{"compound": "Re4Ti5", "space_group": "P-3m1", "method": "r2SCAN", "compression modulus [GPa]": 200}
{"compound": "PdTe3", "space_group": "P-3m1", "method": "r²SCAN+rVV10", "compression modulus [GPa]": 52}
{"compound": "BHf4N3", "space_group": "Pm-3m", "method": "r2SCAN", "compression modulus [GPa]": 251}
{"compound": "BiF3In2O3", "space_group": "P21/c", "method": "r2SCAN", "compression modulus [GPa]": 105}
{"compound": "BiNbO4", "space_group": "Cc", "method": "r2SCAN", "compression modulus [GPa]": 97}
{"compound": "211 MAX phase AlCZr2", "method": "PBEsol", "compression modulus [GPa]": 133}
{"compound": "YFe2Si3", "space_group": "P-3m1", "method": "PBEsol", "compression modulus [GPa]": 149}
{"compound": "La3Na3Se8TlY", "space_group": "R-3m", "method": "r²SCAN+rVV10", "compression modulus [GPa]": 40}
{"compound": "In2AlN3", "space_group": "Cmc21", "method": "r²SCAN+rVV10", "compression modulus [GPa]": 166}
{"compound": "Pt8Ru8Sc15Si", "space_group": "F-43m", "method": "r2SCAN", "compression modulus [GPa]": 163}
{"compound": "CaO2Sr", "space_group": "P4/mmm", "method": "r2SCAN", "compression modulus [GPa]": 103}
{"compound": "Bi2O6Rb3Sc", "space_group": "P-3m1", "method": "r2SCAN", "compression modulus [GPa]": 44}